Computed values

At the GGA-PBEsol level, tetragonal FeCo3PtNi3 intermetallic (P-4m2) shows a lattice constant a of 3.574 Å and a lattice constant c of 6.979 Å.

According to r²SCAN, I incorporated on the Se sublattice (I_Se) in tetragonal copper rhodium selenide (CuRh2Se4) (I4_1/amd) (1 in 16) has a lattice constant a of 7.331 Å, a lattice constant c of 10.38 Å, a mean distance from the doped site to its 4 nearest neighbours of 2.662 Å and a change in volume per atom of 2.003 %.

At the GGA-PBE level, Sn substituting for Ga in zinc-blende GaAs (F-43m) (1 in 16) shows a lattice constant a of 5.816 Å, a mean distance from the doped site to its 4 nearest neighbours of 2.670 Å and a change in volume per atom of 2.535 %.

Experiment gives InAs (F-43m) a = 6.06 Å (300 K) and a density of 5.66 g/cm³ (given as specific gravity). According to GGA-PBE, zinc-blende InAs (F-43m) has a lattice constant a of 6.174 Å, a density of 5.354 g/cm³, a mean distance to the nearest neighbour of 2.674 Å and a mean distance from As to its 4 nearest neighbours of 2.674 Å.

According to r²SCAN, trigonal CdSiNSb (P3m1) has a lattice constant a of 3.881 Å, a lattice constant c of 6.508 Å, a density of 5.404 g/cm³, a mean distance to the nearest neighbour of 2.075 Å and a shortest distance between two atoms of 1.694 Å.

According to GGA-PBE, trigonal GaAlNAs (P3m1) has a lattice constant a of 3.616 Å and a lattice constant c of 6.028 Å.

At the r2SCAN+D3(BJ) level, Sn2AsPCl2 (Pm) shows a lattice constant a of 6.387 Å, a lattice constant b of 4.003 Å, a lattice constant c of 6.923 Å and a β of the conventional cell of 90.05 °.

At the GGA-PBEsol level, N incorporated on the O sublattice (N_O) in tetragonal bismuth oxysulfide (Bi2O2S) (I4/mmm) (1 in 10) shows a lattice constant a of 3.833 Å, a lattice constant c of 11.94 Å, a mean distance from the doped site to its 4 nearest neighbours of 2.242 Å and a change in volume per atom of 0.595 %.